PET-MAD-S 1.6 (machine-learned potential) run on titanium monosilicide [Fm-3m] finished: volume = 16.2 Å³/atom
PBE+D3(BJ) run on MoSTe [R3m], +2.4% biaxial strain in the (0001) plane finished: strain normal to the (0001) plane = -1.495 %
PET-OMAD-S (machine-learned potential) run on Ti5Te2Se2 [C2/m] finished: volume = 18.9 Å³/atom
SevenNet-0 (machine-learned potential) run on alpha-cobalt sulfate, (100) plane strained biaxially by -1.2% finished: energy relative to the unstrained cell = 0.802 meV/atom, mean in-plane stress, positive in tension = -0.953 GPa
MACE-MPA-0 (machine-learned potential) run on TaNbAl6 [C2/m], ordered C2/m structure with 50% unlike-atom pairs finished: volume = 15.3 Å³/atom
GW (G0W0 from PBE) run on indium fluoride [Pm-3m], (001) plane strained biaxially by -3.6% finished: computed band gap = 8.06 eV [expt.: unstrained InF3 (R-3c): band gap = 8.2 eV]
GGA-PBEsol run on Ru6CN2 [P312], at the lattice parameters of Ta6CN2 finished: mean distance to the nearest neighbour = 2.136 Å, mean distance from the Ru site to its 3 nearest neighbours = 2.150 Å
GGA-PBE run on Pd3TeO6 [R3], at the lattice parameters of Co3TeO6 finished: computed band gap = 0.00 eV